DFT results

formula & case & functional & remark & energy of reaction for ligand uptake [eV] \\
\hline
ScF3(100) at its sixfold site & reaction Sc(NMe2)2* + F* + Ga(NMe2)3(g) → Sc(NMe2)3* + GaF(NMe2)2(g) at a top Sc atom (originally bonded to 6 F), 1.62 nm² cell & ωB97M-V//r²SCAN+rVV10 & not checked against measurements; a state may be metastable & 1.56 \\
fluorinated monoclinic HfO$_2$($\bar{1}$11) surface at a F coverage of 18.3 nm⁻² & reaction Hf* + NH3(g) → Hf(NH3)* at a top Hf atom (originally bonded to 6 F; already out on the surface, 6.3 Å from its lattice site), in a rebuilt form of the surface, 1.31 nm² cell & rev-vdW-DF2//r²SCAN+rVV10 & not checked against measurements; the surface has many rebuilt forms, and lower ones may exist; the surface is metastable, as it has a lower form & -1.24 \\